1. H_i defect in amorphous In-Ga-Zn oxide, cation ratio In:Ga:Zn = 1:1:2: DD-PBE0 (remark: a learned potential made the glass; not checked against measurements; some of its traps are shallow in r2SCAN, and may ionise in a larger cell) σ[ε(+1/-1)] over samples, each charge at its lowest-energy site 0.20 eV